Relaxed structures from a DFT study of a Ge vacancy near the interface of HfO2 on Ge(001)

They can include metastable forms and reference structures, such as a clean host or a free molecule. Learned potentials proposed many of the starting structures, and made any amorphous part.

A periodic cell (Ge87H4Hf37O86), relaxed in HSE06:
214
Lattice="11.3521 0 0 0 11.3521 0 -0.0988 -0.4446 27.7928" pbc="T T T"
Ge 0.349 2.481 0.506
Ge 8.16 5.542 0.531
Ge 5.884 7.95 0.518
Ge 11.11 8.781 0.515
Ge 2.654 0.127 0.593
Ge 5.126 3.274 0.674
Ge 3.307 5.027 0.692
Ge 8.815 11.266 0.73
Ge 9.834 7.032 1.721
Ge 7.093 9.79 1.75
Ge 4.225 1.408 1.943
Ge 1.474 4.111 1.981
Ge 4.227 6.916 1.976
Ge 1.326 9.956 1.985
Ge 10.117 1.402 2.1
Ge 6.958 4.12 2.058
Ge 11.321 5.638 3.203
Ge 5.689 11.255 3.223
Ge 8.509 8.436 3.289
Ge 2.811 8.464 3.287
Ge 8.535 2.788 3.382
Ge 2.813 2.698 3.479
Ge 5.683 5.634 3.492
Ge 0.05 11.289 3.561
Ge 7.119 1.29 4.717
Ge 1.401 7.017 4.701
Ge 4.272 9.875 4.715
Ge 4.255 4.167 4.825
Ge 9.959 4.261 4.755
Ge 7.127 7.082 4.82
Ge 9.906 9.825 4.803
Ge 1.458 1.344 4.951
Ge 8.52 -0.062 6.195
Ge 5.73 2.744 6.167
Ge 0.009 2.827 6.228
Ge 2.843 5.628 6.168
Ge 8.58 5.685 6.22
Ge 0.018 8.419 6.18
Ge 5.683 8.495 6.196
Ge 2.904 11.25 6.26
Ge 4.338 1.355 7.638
Ge 9.953 1.366 7.622
Ge 1.453 4.243 7.627
Ge 7.149 4.204 7.568
Ge 4.249 7.062 7.602
Ge 1.441 9.825 7.626
Ge 7.138 9.879 7.623
Ge 10 7.058 7.697
Ge 5.75 -0.059 9.05
Ge 11.313 -0.138 9.03
Ge 2.904 2.809 9.018
Ge 8.6 2.867 9.027
Ge 5.739 5.652 8.975
Ge 0.17 5.706 9.091
Ge 2.76 8.345 9.083
Ge 8.64 8.602 9.079
Ge 1.457 1.326 10.339
Ge 7.172 1.425 10.406
Ge 4.311 4.275 10.444
Ge 10.027 4.317 10.45
Ge 7.257 7.019 10.358
Ge 4.249 9.853 10.358
Ge 1.174 7.308 10.742
Ge 10.236 9.703 10.73
Ge 5.688 8.365 11.704
Ge 2.814 -0.117 11.795
Ge 8.756 0.128 11.778
Ge 0.081 2.753 11.785
Ge 5.785 2.848 11.819
Ge 2.828 5.733 11.801
Ge 8.949 6.038 11.908
Ge 7.072 10.072 12.849
Ge 7.511 4.279 12.889
Ge 4.272 1.373 13.121
Ge 1.287 9.707 13.063
Ge 1.532 4.169 13.199
Ge 4.271 7.047 13.304
Ge 10.13 1.431 13.443
Ge 6.143 5.742 14.181
Ge 5.583 -0.171 14.434
Ge 9.159 3.441 14.518
Ge 8.195 8.688 14.538
Ge 2.727 2.529 14.633
Ge 3.106 8.87 14.552
Ge 0.44 0.031 14.718
O 7 7.32 14.716
Ge 11.28 4.8 14.9
O 4.427 10.048 15.281
O 1.598 1.327 15.499
O 0.245 6.614 15.481
H 6.381 0.47 15.611
Ge 10.103 7.592 15.714
O 6.298 5.296 15.966
O 11.085 10.576 16.129
O 3.424 2.898 16.23
O 8.506 3.17 16.186
H 0.387 4.08 16.184
O 2.572 8.476 16.239
O 7.733 9.056 16.296
O 3.134 5.678 16.448
O 8.976 6.365 16.518
Hf 6.655 7.226 16.798
O 5.059 8.116 17.205
Hf 1.84 6.879 17.298
O 4.334 0.644 17.381
Hf 7.313 4.101 17.397
O 10.455 8.337 17.423
Hf 4.078 9.888 17.439
O 2.195 10.725 17.458
O 8.157 0.521 17.615
Hf 2.377 1.393 17.573
O 5.646 3.045 17.561
Hf 3.873 4.356 17.686
Hf 6.201 1.148 18.033
O 0.172 5.848 18.031
Hf 0.385 10.081 18.008
O 0.284 1.049 18.141
O 2.06 3.354 18.181
Hf 8.051 9.9 18.152
O 6.083 10.381 18.192
O 5.742 5.678 18.33
Hf 9.725 6.643 18.419
Hf 9.75 1.47 18.648
O 7.803 7.765 18.599
O 8.239 5.25 18.786
O 1.597 8.379 18.781
O 2.669 5.719 18.918
O 7.911 2.689 18.979
O 10.366 3.441 18.988
O 9.845 10.513 19.015
Hf 0.781 4.323 19.315
O 3.92 9.857 19.502
O 2.779 1.206 19.753
O 5.646 0.995 19.902
O 4.152 3.815 19.889
Hf 6.64 6.477 19.893
O 0.883 10.537 19.98
O 7.633 10.261 20.162
O 10.039 6.102 20.326
Hf 8.904 3.996 20.452
O 5.909 8.195 20.49
Hf 5.64 10.287 20.62
O 10.024 1.3 20.658
Hf 2.367 9.164 20.651
O 1.161 2.958 20.804
Hf 4.289 2.103 20.892
Hf 3.27 5.485 20.871
O 1.1 5.491 21.038
Hf 1.143 0.919 21.056
O 7.661 5.39 21.214
Hf 9.387 10.508 21.161
O 3.266 7.405 21.296
O 5.242 5.817 21.455
O 10.313 3.851 21.905
O 9.432 8.594 21.873
O 7.928 3.049 22.046
Hf 10.911 6.78 22.019
O 0.819 8.341 22.022
O 4.146 9.594 21.995
O 2.014 10.743 22.116
O 5.351 0.379 22.298
O 10.918 -0.276 22.391
O 2.969 1.684 22.363
Hf 5.083 7.801 22.399
O 8.299 0.265 22.47
O 2.907 4.409 22.536
O 5.178 3.129 22.564
Hf 0.881 3.928 22.632
Hf 6.625 4.521 22.748
O 6.687 9.278 22.723
Hf 9.559 1.945 22.841
O 0.336 1.984 23.254
O 6.689 6.75 23.303
Hf 3.61 -0.124 23.375
O 9.431 6.426 23.356
O 0.564 5.756 23.538
Hf 0.617 9.767 23.492
Hf 8.291 8.193 23.64
Hf 6.719 -0.18 23.843
Hf 3.71 3.279 24.004
O 4.557 7.519 24.316
O 2.478 9.769 24.297
O 9.474 3.396 24.437
O 10.326 8.962 24.426
O 7.261 4.684 24.631
O 9.563 0.953 24.688
O 1.691 3.667 24.655
O 4.981 10.481 24.688
O 4.746 4.759 24.774
O 3.008 1.414 24.853
O 6.979 1.565 24.88
O 8.001 9.912 24.86
Hf 9.222 5.38 25.095
O 0.369 -0.268 25.157
Hf 1.004 1.652 25.247
Hf 6.016 6.334 25.285
O 8.027 7.065 25.43
Hf 1.349 5.696 25.512
Hf 9.767 10.519 25.627
O 2.129 7.477 25.719
Hf 3.607 8.811 25.655
Hf 8.521 2.259 25.863
O 10.88 5.717 26.148
O 10.988 2.36 26.646
O 5.192 7.801 26.668
O 8.561 4.137 26.893
O 2.499 4.892 26.922
O 8.598 0.469 27.021
H 5.487 2.458 27.041
H 0.341 7.957 27.005
O 3.28 9.999 27.201
O 1.531 0.956 27.512
O 6.697 6.069 27.568
O 9.895 9.689 27.594

A periodic cell (Ge87H4Hf37O86, charge -1, net moment 1 μB), relaxed in HSE06:
214
Lattice="11.3521 0 0 0 11.3521 0 -0.0988 -0.4446 27.7928" pbc="T T T"
Ge 0.344 2.424 0.517
Ge 8.142 5.507 0.526
Ge 5.865 7.921 0.513
Ge 11.097 8.736 0.486
Ge 2.638 0.058 0.622
Ge 5.079 3.217 0.646
Ge 3.263 4.985 0.681
Ge 8.818 11.219 0.694
Ge 9.818 6.987 1.7
Ge 7.085 9.75 1.727
Ge 4.2 1.357 1.95
Ge 1.453 4.053 1.99
Ge 6.922 4.058 2.025
Ge 4.204 6.863 1.958
Ge 1.298 9.884 1.99
Ge 10.094 1.344 2.093
Ge 11.279 5.571 3.182
Ge 5.671 11.193 3.201
Ge 2.774 8.384 3.275
Ge 8.483 8.381 3.27
Ge 8.486 2.708 3.352
Ge 2.782 2.638 3.481
Ge 5.644 5.559 3.469
Ge 0.017 11.224 3.554
Ge 7.082 1.217 4.705
Ge 9.909 4.179 4.719
Ge 1.354 6.939 4.676
Ge 4.242 9.806 4.678
Ge 4.219 4.102 4.822
Ge 7.089 7.008 4.785
Ge 9.869 9.764 4.795
Ge 1.424 1.278 4.942
Ge 2.77 5.545 6.148
Ge 5.68 2.652 6.151
Ge 11.307 2.754 6.208
Ge 8.518 5.582 6.178
Ge 11.327 8.337 6.153
Ge 5.633 8.411 6.16
Ge 2.886 11.182 6.226
Ge 8.475 11.219 6.192
Ge 7.095 4.102 7.545
Ge 4.292 1.277 7.638
Ge 9.91 1.298 7.619
Ge 1.4 4.15 7.623
Ge 4.177 6.977 7.557
Ge 9.94 6.95 7.632
Ge 1.422 9.747 7.564
Ge 7.067 9.804 7.591
Ge 5.603 5.505 8.905
Ge 2.821 2.7 9.023
Ge 8.545 2.787 9.04
Ge 8.548 8.45 8.998
Ge -0.031 11.128 8.973
Ge 5.701 11.206 9.048
Ge 0.095 5.631 9.068
Ge 2.754 8.324 9.052
Ge 7.038 6.95 10.226
Ge 1.409 1.2 10.371
Ge 7.169 1.29 10.401
Ge 4.195 4.184 10.448
Ge 4.192 9.802 10.39
Ge 10.037 4.202 10.464
Ge 10.17 9.574 10.528
Ge 1.194 7.21 10.649
Ge 8.741 -0.105 11.747
Ge 8.546 5.745 11.719
Ge 5.623 8.303 11.692
Ge 0.023 2.591 11.825
Ge 5.683 2.692 11.776
Ge 2.739 5.636 11.931
Ge 2.772 11.137 11.876
Ge 7.306 9.661 12.875
Ge 7.319 4.046 12.976
Ge 4.355 1.17 13.169
Ge 1.329 9.576 13.228
Ge 1.462 3.969 13.257
Ge 4.281 6.971 13.336
Ge 10.072 1.167 13.419
Ge 8.758 7.659 13.425
Ge 6.135 5.665 14.272
O 7.226 7.157 14.396
Ge 5.852 10.979 14.38
Ge 9.012 3.118 14.479
Ge 3.246 8.838 14.626
Ge 2.778 2.376 14.655
Ge 0.428 -0.084 14.838
Ge 10.994 4.529 14.754
Ge 10.391 6.825 15.147
O 4.592 9.992 15.224
H 6.588 0.383 15.514
O 1.599 1.235 15.486
O 0.455 7.537 15.885
O 6.382 5.418 16.025
O 8.337 3.131 16.133
H 0.1 4.027 16.133
O 3.419 2.839 16.22
O 2.902 8.498 16.333
O 7.87 9.296 16.276
O 11.015 10.661 16.278
O 3.097 5.66 16.442
O 9.109 6.578 16.422
Hf 7.026 7.581 16.505
O 5.321 8.122 17.17
O 4.408 0.583 17.345
Hf 1.867 6.986 17.287
Hf 7.224 4.13 17.431
O 5.618 2.986 17.547
Hf 4.216 9.841 17.462
O 2.235 10.694 17.488
O 8.211 0.589 17.646
Hf 2.43 1.345 17.647
Hf 3.85 4.369 17.701
Hf 6.253 1.115 18.04
O 0.2 5.904 17.976
Hf 8.285 9.91 18.144
Hf 0.376 10.146 18.137
O 0.367 1.122 18.216
O 2.068 3.343 18.178
O 10.159 8.706 18.207
Hf 9.783 6.793 18.349
O 6.178 10.379 18.282
O 5.595 5.42 18.466
O 7.756 7.773 18.484
Hf 9.787 1.558 18.69
O 8.246 5.349 18.678
O 1.622 8.423 18.814
O 2.665 5.713 18.94
O 7.963 2.781 19.009
O 10.412 3.535 18.983
O 9.895 10.88 19.154
Hf 0.833 4.405 19.283
O 3.972 9.837 19.488
Hf 6.607 6.517 19.705
O 2.833 1.204 19.79
O 5.715 1.016 19.923
O 4.101 3.788 19.968
O 0.918 10.586 20.053
O 7.725 10.184 20.191
O 10.055 6.143 20.276
Hf 8.949 4.151 20.384
O 5.91 8.204 20.467
Hf 5.73 10.286 20.556
Hf 2.409 9.203 20.653
O 10.108 1.45 20.768
O 1.2 3.033 20.806
Hf 4.344 2.102 20.931
Hf 3.292 5.499 20.886
Hf 1.157 0.997 21.099
O 7.63 5.504 21.101
O 1.114 5.551 21.051
Hf 9.424 10.587 21.191
O 3.285 7.44 21.29
O 5.231 5.843 21.478
O 10.316 3.988 21.919
O 9.475 8.645 21.92
O 7.952 3.166 21.995
Hf 10.896 6.826 21.98
O 0.848 8.358 22.011
O 4.186 9.646 21.978
O 2.036 10.788 22.153
O 5.371 0.439 22.327
O 10.95 -0.273 22.441
O 2.992 1.732 22.389
Hf 5.101 7.83 22.35
O 8.307 0.362 22.466
O 5.19 3.201 22.619
Hf 0.882 4.012 22.608
O 2.91 4.503 22.607
Hf 6.646 4.607 22.652
O 6.714 9.322 22.713
Hf 9.545 2.051 22.789
O 0.344 2.035 23.187
O 9.407 6.45 23.33
O 6.693 6.794 23.291
Hf 3.631 -0.095 23.375
O 0.546 5.833 23.548
Hf 0.652 9.755 23.483
Hf 8.297 8.228 23.62
Hf 6.727 -0.149 23.824
Hf 3.698 3.331 24.029
O 4.566 7.546 24.299
O 2.513 9.77 24.3
O 9.486 3.442 24.445
O 10.37 8.956 24.462
O 7.231 4.723 24.575
O 9.665 1.006 24.681
O 1.639 3.71 24.66
O 5.002 10.52 24.707
O 8.047 9.958 24.829
O 2.945 1.452 24.864
O 7.041 1.571 24.9
O 4.671 4.777 24.938
Hf 9.192 5.426 25.059
O 0.419 -0.27 25.168
Hf 0.936 1.688 25.153
Hf 5.995 6.342 25.247
O 8.01 7.09 25.439
Hf 1.307 5.717 25.5
Hf 3.617 8.809 25.641
Hf 9.815 10.536 25.594
O 2.141 7.478 25.746
Hf 8.582 2.263 25.856
O 10.838 5.752 26.147
O 10.993 2.342 26.676
O 5.195 7.789 26.675
O 8.538 4.133 26.889
O 8.631 0.451 27.02
H 5.438 2.372 27.026
O 2.382 4.884 26.972
H 0.372 7.926 26.997
O 3.303 9.954 27.246
O 1.501 0.873 27.597
O 6.692 6.052 27.603
O 9.901 9.648 27.578

A periodic cell (Ge87H4Hf37O86), relaxed in HSE06:
214
Lattice="11.3521 0 0 0 11.3521 0 -0.0988 -0.4446 27.7928" pbc="T T T"
Ge 0.361 2.411 0.498
Ge 8.175 5.507 0.522
Ge 5.877 7.924 0.483
Ge 11.133 8.735 0.491
Ge 2.663 0.032 0.617
Ge 5.128 3.216 0.63
Ge 3.303 4.985 0.583
Ge 8.826 11.243 0.686
Ge 9.848 6.993 1.699
Ge 7.108 9.755 1.714
Ge 4.232 1.357 1.924
Ge 1.488 4.077 1.92
Ge 4.22 6.854 1.924
Ge 6.955 4.066 2.026
Ge 1.337 9.875 2.005
Ge 10.114 1.357 2.086
Ge 11.331 5.583 3.166
Ge 5.706 11.209 3.194
Ge 2.817 8.379 3.278
Ge 8.513 8.389 3.26
Ge 2.819 2.674 3.435
Ge 8.522 2.719 3.356
Ge 5.665 5.571 3.45
Ge 0.05 11.245 3.545
Ge 7.114 1.232 4.71
Ge 9.954 4.197 4.707
Ge 1.399 6.946 4.687
Ge 4.284 9.823 4.676
Ge 4.251 4.114 4.814
Ge 7.114 7.018 4.771
Ge 9.907 9.772 4.782
Ge 1.469 1.319 4.914
Ge 5.719 2.679 6.157
Ge 0.014 2.795 6.205
Ge 2.834 5.571 6.167
Ge 8.542 5.586 6.161
Ge 0.015 8.359 6.155
Ge 5.687 8.438 6.161
Ge 2.93 11.223 6.209
Ge 8.513 11.218 6.187
Ge 4.355 1.286 7.643
Ge 9.942 1.324 7.575
Ge 7.126 4.13 7.567
Ge 1.47 4.18 7.642
Ge 4.25 7.017 7.577
Ge 9.963 6.956 7.606
Ge 1.468 9.792 7.553
Ge 7.115 9.819 7.623
Ge 2.906 2.721 9.033
Ge 8.572 2.756 9.019
Ge 5.697 5.593 8.963
Ge 8.578 8.411 9.032
Ge 0.026 11.202 8.955
Ge 0.078 5.629 9.059
Ge 2.825 8.401 9.05
Ge 5.737 11.201 9.094
Ge 1.472 1.237 10.366
Ge 7.243 1.255 10.433
Ge 4.27 4.247 10.432
Ge 10.008 4.186 10.425
Ge 7.14 6.967 10.412
Ge 1.198 7.278 10.547
Ge 10.18 9.646 10.463
Ge 4.227 9.84 10.487
Ge 0.094 2.666 11.745
Ge 5.813 2.78 11.79
Ge 8.719 5.734 11.845
Ge 5.718 8.412 11.829
Ge 2.801 -0.108 11.937
Ge 2.678 5.66 11.886
Ge 8.742 -0.166 11.957
Ge 4.222 1.5 13.079
Ge 7.521 3.965 13.078
Ge 4.368 6.839 13.226
Ge 10.327 7.224 13.173
Ge 7.094 9.88 13.247
Ge 1.332 4.136 13.252
Ge 10.313 1.191 13.366
Ge 2.277 9.827 14.054
Ge 6.158 5.488 14.269
Ge 5.383 -0.113 14.392
Ge 10.821 5.139 14.445
Ge 9.367 3.137 14.508
Ge 8.404 8.257 14.554
Ge 2.766 2.721 14.668
O 7.016 7.049 14.726
O 3.953 10.31 15.048
Ge 0.621 0.204 15.077
Ge 3.811 7.493 15.517
H 6.111 0.45 15.63
O 1.688 1.615 15.7
O 3.796 3.478 15.819
H -0.021 5.249 15.878
O 6.08 5.132 16.047
O 8.977 2.825 16.272
O 8.214 8.615 16.349
O 3.211 6.061 16.411
O 2.644 8.517 16.394
O 10.89 -0.01 16.509
O 5.129 8.223 16.517
O 8.54 5.828 16.849
Hf 6.755 7.006 16.857
O 11.279 8.148 17.08
O 7.966 0.315 17.168
Hf 7.61 3.99 17.32
O 4.243 0.682 17.376
Hf 3.99 9.987 17.376
O 5.792 3.066 17.534
O 2.018 10.685 17.543
Hf 4.084 4.457 17.581
Hf 1.671 7.08 17.594
Hf 6.244 1.118 17.94
Hf 2.314 1.327 17.947
Hf 9.768 1.545 17.941
O 2.226 3.377 17.946
O 0.174 5.76 17.875
Hf 9.816 6.962 18.122
Hf 8.088 9.862 18.121
Hf 0.135 9.976 18.145
O 6.01 10.254 18.124
O 5.535 5.953 18.32
O 7.649 7.616 18.574
O 0.42 1.284 18.677
O 8.019 2.334 18.689
O 9.688 -0.244 18.846
O 10.319 3.483 18.793
O 2.687 5.681 18.82
O 1.573 8.379 19.048
O 9.802 8.845 18.962
Hf 0.817 4.256 19.137
O 7.785 4.81 19.066
O 3.855 9.77 19.402
O 5.66 0.948 19.812
O 4.207 3.787 19.8
O 2.8 1.13 19.89
O 9.986 6.272 19.962
Hf 6.686 6.368 19.954
O 7.64 10.226 20.088
O 0.448 10.405 20.112
Hf 8.994 3.856 20.437
O 5.941 8.167 20.516
Hf 5.613 10.229 20.479
O 1.187 3.008 20.719
O 1.149 5.516 20.844
Hf 3.288 5.473 20.783
Hf 2.332 9.149 20.779
Hf 0.794 0.996 20.935
O 10.083 1.664 20.855
Hf 4.396 2.101 20.901
Hf 9.519 10.281 20.907
O 7.817 5.39 21.346
O 3.278 7.391 21.297
O 5.271 5.783 21.449
O 10.384 4.437 21.767
Hf 10.779 6.674 21.806
O 9.4 8.503 21.843
O 4.128 9.603 21.93
O 8.009 2.989 22.045
O 0.776 8.292 21.996
O 1.908 10.85 22.052
O 5.355 0.346 22.209
O 10.777 -0.29 22.375
O 8.301 0.051 22.378
O 3.138 1.771 22.434
Hf 5.094 7.776 22.38
O 5.246 3.145 22.52
Hf 0.865 4.011 22.517
O 2.912 4.432 22.463
Hf 9.437 1.671 22.775
Hf 6.701 4.511 22.76
O 6.664 9.201 22.798
O 0.294 2.011 23.046
Hf 3.571 -0.103 23.301
O 6.682 6.705 23.325
O 0.64 5.834 23.448
O 9.472 6.451 23.369
Hf 0.584 9.74 23.422
Hf 6.715 -0.253 23.743
Hf 8.319 8.186 23.655
Hf 3.658 3.246 23.92
O 2.488 9.684 24.157
O 4.55 7.506 24.31
O 9.607 3.41 24.424
O 10.32 8.94 24.418
O 1.633 3.67 24.55
O 4.94 10.54 24.647
O 9.819 0.963 24.742
O 7.257 1.521 24.669
O 7.323 4.64 24.666
O 4.782 4.717 24.716
O 2.833 1.385 24.814
O 8.037 9.938 24.861
Hf 0.818 1.659 25.028
O 0.445 -0.358 25.135
Hf 9.267 5.391 25.052
Hf 6.013 6.29 25.251
Hf 1.36 5.715 25.388
O 8.036 7.049 25.439
Hf 3.595 8.816 25.588
Hf 9.819 10.48 25.619
O 2.129 7.488 25.74
Hf 8.662 2.291 25.806
O 10.929 5.726 26.114
O 5.192 7.774 26.649
O 11.007 2.32 26.662
O 2.543 4.851 26.812
O 8.62 4.111 26.924
O 8.626 0.452 27.005
H 5.521 2.371 27.018
H 0.399 7.925 26.995
O 3.303 9.951 27.207
O 1.48 0.811 27.642
O 6.71 6.039 27.597
O 9.922 9.648 27.603

A periodic cell (Ge88H4Hf37O86), relaxed in r2SCAN:
215
Lattice="11.3521 0 0 0 11.3521 0 -0.0988 -0.4446 27.7928" pbc="T T T"
Ge 0.358 2.446 0.486
Ge 8.178 5.511 0.532
Ge 5.891 7.93 0.513
Ge 11.111 8.759 0.47
Ge 2.664 0.078 0.615
Ge 5.122 3.22 0.643
Ge 3.312 4.988 0.632
Ge 8.813 11.266 0.69
Ge 9.836 7.014 1.696
Ge 7.095 9.776 1.726
Ge 4.218 1.378 1.949
Ge 1.47 4.095 1.941
Ge 4.211 6.875 1.937
Ge 6.941 4.077 2.03
Ge 1.314 9.905 1.975
Ge 10.106 1.375 2.079
Ge 11.302 5.599 3.174
Ge 5.677 11.215 3.21
Ge 2.788 8.405 3.264
Ge 8.495 8.402 3.264
Ge 8.499 2.727 3.353
Ge 2.786 2.676 3.456
Ge 5.646 5.579 3.462
Ge 0.023 11.245 3.534
Ge 7.085 1.243 4.715
Ge 9.917 4.206 4.706
Ge 1.371 6.971 4.681
Ge 4.246 9.826 4.684
Ge 4.218 4.126 4.819
Ge 7.092 7.03 4.776
Ge 9.878 9.785 4.783
Ge 1.426 1.311 4.918
Ge 5.677 2.687 6.16
Ge 11.307 2.781 6.192
Ge 2.783 5.575 6.155
Ge 8.516 5.6 6.166
Ge 5.648 8.437 6.161
Ge 11.328 8.368 6.158
Ge 2.877 11.212 6.218
Ge 8.479 11.223 6.183
Ge 4.284 1.296 7.632
Ge 9.891 1.325 7.588
Ge 7.093 4.143 7.559
Ge 1.389 4.18 7.609
Ge 4.207 7.003 7.564
Ge 9.931 6.972 7.623
Ge 1.402 9.794 7.58
Ge 7.077 9.821 7.61
Ge -0.011 -0.105 8.975
Ge 5.702 -0.117 9.043
Ge 2.824 2.747 8.995
Ge 8.507 2.763 9.019
Ge 5.645 5.57 8.951
Ge 2.787 8.381 9.021
Ge 8.521 8.418 9.019
Ge -0.007 5.572 9.053
Ge 1.382 1.335 10.4
Ge 7.116 1.327 10.437
Ge 4.229 4.19 10.413
Ge 7.074 6.973 10.379
Ge 4.23 9.806 10.39
Ge 9.957 9.838 10.448
Ge 9.96 4.141 10.473
Ge 1.367 7.002 10.502
Ge 2.814 -0.099 11.759
Ge 5.673 2.771 11.79
Ge 8.502 5.588 11.812
Ge 5.61 8.346 11.789
Ge 8.621 -0.019 11.854
Ge -0.02 2.673 11.926
Ge 2.778 5.55 11.881
Ge -0.017 8.447 11.961
Ge 7.055 9.902 13.032
Ge 4.185 1.372 13.146
Ge 7.299 3.953 13.193
Ge 1.349 4.183 13.345
Ge 4.195 6.943 13.306
Ge 9.878 6.987 13.344
Ge 1.481 9.906 13.313
Ge 9.934 1.319 13.497
Ge 5.936 5.569 14.301
Ge 5.558 -0.148 14.402
Ge 8.164 8.366 14.524
Ge 2.649 2.541 14.664
Ge 9.246 3.381 14.697
Ge 0.066 5.742 14.741
O 6.781 7.17 14.713
Ge 3.167 8.752 14.658
Ge 0.277 0.068 14.832
O 4.428 10.039 15.213
O 1.531 1.302 15.471
O 0.998 7.043 15.462
H 6.353 0.506 15.555
H 10.798 4.903 15.853
O 5.962 5.153 16.046
O 3.478 2.844 16.181
O 7.878 8.824 16.239
O 11.024 10.555 16.214
O 8.664 2.953 16.37
O 3.264 5.683 16.413
O 2.744 8.613 16.356
O 8.478 5.908 16.698
Hf 6.589 7.111 16.851
Hf 1.971 6.925 17.265
O 5.044 8.116 17.264
O 4.399 0.649 17.391
Hf 7.464 4.142 17.417
O 8.229 0.445 17.54
Hf 4.138 9.916 17.493
O 2.201 10.742 17.519
O 5.761 3.021 17.559
Hf 4.015 4.36 17.629
Hf 2.42 1.391 17.654
O 0.219 5.925 17.881
Hf 6.317 1.114 18.017
O 10.133 8.559 17.998
O 2.097 3.394 18.115
Hf 8.258 9.784 18.123
Hf 0.364 10.069 18.121
O 6.188 10.33 18.145
O 0.344 1.118 18.152
Hf 9.675 6.627 18.225
O 5.746 5.667 18.395
Hf 9.767 1.509 18.583
O 7.705 7.692 18.589
O 1.627 8.419 18.809
O 2.74 5.701 18.894
O 7.974 2.627 19.018
O 10.403 3.515 18.963
O 8.206 5.184 18.985
O 9.883 10.773 19.076
Hf 0.82 4.415 19.23
O 3.977 9.882 19.533
O 2.816 1.218 19.754
O 5.74 0.949 19.897
O 4.231 3.787 19.879
Hf 6.712 6.43 19.949
O 0.876 10.567 20.038
O 7.728 10.138 20.129
O 10.102 6.183 20.191
Hf 8.951 3.977 20.472
O 5.944 8.165 20.527
Hf 5.739 10.246 20.602
O 10.117 1.412 20.712
Hf 2.397 9.172 20.652
O 1.213 3.029 20.756
Hf 3.33 5.477 20.829
Hf 4.379 2.081 20.862
O 1.149 5.541 21.003
Hf 1.15 0.994 21.068
Hf 9.443 10.542 21.143
O 7.754 5.398 21.345
O 3.31 7.404 21.271
O 5.284 5.788 21.504
O 10.352 3.961 21.936
Hf 10.908 6.809 21.914
O 9.482 8.62 21.89
O 0.856 8.351 22.001
O 4.178 9.591 22.015
O 7.968 3.021 22.09
O 2.032 10.781 22.126
O 5.394 0.374 22.294
O 10.923 -0.265 22.445
O 8.316 0.276 22.437
O 3.035 1.712 22.351
Hf 5.099 7.791 22.397
O 2.957 4.449 22.529
O 5.227 3.101 22.551
Hf 0.92 3.996 22.58
O 6.725 9.291 22.723
Hf 9.605 1.942 22.799
Hf 6.663 4.5 22.787
O 0.406 1.995 23.163
Hf 3.643 -0.12 23.348
O 9.479 6.458 23.339
O 6.728 6.774 23.344
O 0.605 5.82 23.517
Hf 0.651 9.757 23.476
Hf 8.334 8.214 23.631
Hf 6.744 -0.171 23.821
Hf 3.737 3.275 23.953
O 4.567 7.502 24.331
O 2.511 9.76 24.296
O 9.577 3.416 24.442
O 10.372 8.957 24.458
O 1.698 3.69 24.615
O 9.625 0.976 24.669
O 4.838 4.739 24.721
O 7.349 4.67 24.674
O 5.01 10.489 24.699
O 2.994 1.419 24.843
O 7.018 1.584 24.86
O 8.045 9.936 24.854
Hf 0.997 1.684 25.148
Hf 9.3 5.415 25.052
O 0.421 -0.26 25.156
Hf 6.071 6.333 25.274
Hf 1.38 5.717 25.452
O 8.088 7.068 25.458
Hf 3.647 8.821 25.637
Hf 9.817 10.536 25.602
Hf 8.561 2.299 25.818
O 2.163 7.487 25.769
O 10.939 5.721 26.166
O 11.025 2.346 26.638
O 5.243 7.806 26.666
O 2.566 4.844 26.848
O 8.622 4.117 26.931
O 8.625 0.488 27.008
H 5.487 2.377 27.024
H 0.361 7.957 26.965
O 3.339 9.964 27.249
O 1.539 0.899 27.569
O 6.708 6.039 27.592
O 9.904 9.681 27.587
